Q: What does r2SCAN give for an O atom (neighbours Ga at 1.86 Å (which has 4 O), Zn at 1.95 Å (4 O), Zn at 2.06 Å (4 O), Ga at 2.20 Å (4 O); 2.41 Å from the defect) at interstitial H (charge -1; as H on metal; nearest metals Ga at 1.6 Å, Zn at 2.3 Å, Zn at 2.5 Å, In at 3.1 Å and Ga at 3.1 Å) in amorphous InGaZnO$_4$ cooled from the melt at 270 K/ps (remark: not checked against measurements; a learned potential made the glass; usually not the lowest form at this charge; without the cell's charged background, about 0.2 eV higher per unit of positive charge; with the core hole its sign may differ)?
A: The initial-state O 1s binding-energy shift (relative to its element's mean in the defect-free film) is -0.09 eV and the initial-state O 1s binding-energy shift (relative to the same atom without the defect) is -0.92 eV.